{"formula": "orthorhombic GeS", "sg": "Pnma", "case": "P substituting for S, 1 in 16", "xc": "rev-vdW-DF2", "length of lattice vector a [Å]": 10.54, "lattice constant b [Å]": 3.650, "unit-cell edge length c [Å]": 4.309, "doped-site bond distance d_avg, averaged over the 3 nearest neighbours [Å]": 2.441, "ΔV_atom/V_atom [%]": -1.132}
{"formula": "Hf2CN", "sg": "Pmmn", "xc": "GGA-PBEsol", "density of states within about 0.2 eV of the Fermi energy [states/eV per atom]": 0.192}
{"formula": "TiTaAl6", "sg": "Cmmm", "case": "neutral Al vacancy (site 1 of 3), 32-atom simulation cell, with respect to the elemental phases", "xc": "GGA-PBE", "remark": "doubtful: it includes the strain energy of another functional's geometry", "E_form [eV]": 2.19}
{"formula": "Na3Cl2Br", "sg": "I4/mmm", "case": "(110)-oriented surface, 11.4-Å-thick slab", "xc": "WC", "remark": "doubtful: it includes the strain energy of another functional's geometry", "γ_surf [J/m2]": 0.13}
{"formula": "Ta2Nb2CN3", "sg": "P3m1", "case": "neutral antisite N on the C sublattice, 32-atom simulation cell", "xc": "GGA-PBEsol", "density of states within about 0.4 eV of the Fermi energy [states/eV per atom]": 0.275}
{"formula": "Cs4NCl", "sg": "P-43m", "xc": "GGA-PBEsol", "length of lattice vector a [Å]": 7.175}
{"formula": "CaBiS2F", "sg": "P4/nmm", "case": "sheet, 2 layers", "xc": "HSE06@PBE", "ionisation energy [eV]": 5.15}
{"formula": "zinc telluride", "sg": "F-43m", "xc": "PBE+D3", "directionally averaged hole effective mass (harmonic mean) [m0]": 0.193, "lab value": "hole mass = 0.65 m_e (zincblende)"}